ScRhIrZn (space group Pmmm)
functional: DFT-r2SCAN
closest Ir–Zn contact distance: 2.67 angstrom
closest Sc–Rh contact distance: 2.67 angstrom

ordered In0.5Ga1.5O3 (space group #2)
functional: r²SCAN + spin-orbit coupling
magnitude of the valence-band spin splitting: 0.00 meV
valence-band spin-splitting coefficient α: 0.00 eV Å
conduction-band spin splitting Δc: 0.00 meV
spin-splitting coefficient αCB: 0.00 eV Å

C15H18NOP (space group #4)
functional: r²SCAN+rVV10 shifted to the HSE06 gap
RI (long-wavelength limit): 1.78
optical dielectric constant: 3.16
refractive index at 589 nm: 1.83
birefringence in the long-wavelength limit: 0.102
refractive-index anisotropy at 589 nm: 0.116
Abbe value: 21

Ba5Pd2Ag (space group I4/mcm)
functional: DFT-r2SCAN
interband part of Im ε(ω) at a photon energy of 0.5 eV: 62
interband part of Im ε(ω) at a photon energy of 0.75 eV: 38
interband part of Im ε(ω) at a photon energy of 1 eV: 29
interband part of Im ε(ω) at a photon energy of 1.25 eV: 19
interband part of Im ε(ω) at a photon energy of 1.5 eV: 16
interband part of Im ε(ω) at a photon energy of 2 eV: 10

C19H14F3N3 (space group P-1)
functional: r²SCAN+rVV10
mh* at 14° from [1−1−1]: 8.3 m_e
mh* at 11° from [11−1]: 19 m_e

bismuth tungsten oxide (space group #136)
functional: DFT-r2SCAN
ab-plane effective electron mass: 0.49 m_e
conduction-band effective mass along c: 1.4 m_e

ZrTi2AgC (space group #123)
functional: DFT-r2SCAN
electric field gradient Vzz at Zr: -19.1 ×10²¹ V/m²
quadrupole asymmetry parameter for zirconium: 0.00
Zr quadrupolar coupling magnitude: 81.3 MHz
highest Zr NQR frequency: 24.4 MHz
electric field gradient Vzz at Ti: -12.6 ×10²¹ V/m²
quadrupole asymmetry parameter for titanium: 0.00

Ni7IrPt4 (space group #164)
functional: DFT-r2SCAN
total magnetic moment per atom: 0.00 μ_B/atom

ScNiPdSn (space group #216)
functional: DFT-r2SCAN
total DOS at the Fermi energy calculated with SOC: 0.49 per eV per atom

AgZr4S8 (space group #166)
functional: DFT-r2SCAN
mean Bader charge on silver atoms: 0.57 e
mean Bader charge on zirconium atoms: 2.14 e
mean Bader charge on sulfur atoms: -1.14 e

Rh4IrAl5 (space group P4/mmm)
functional: DFT-r2SCAN
bare intraband plasma frequency ħω_p: 4.47 eV
smallest eigenvalue of the unscreened plasma frequency tensor: 4.25 eV
position of the lowest plasmon resonance: 20.05 eV
total solar absorptance of an opaque surface: 48 %
daylight transmittance of a 10 nm film: 33 %
width of the hyperbolic region: 0.00 eV

Cs2GeCl5F (space group I4mm)
functional: DFT-HSE06
calculated VBM–CBM gap: 3.86 eV